Calculated properties

## cubic KNaZn2F6 (Fm-3m), at 6 GPa
HSE03 results
calculated energy gap: 5.6 eV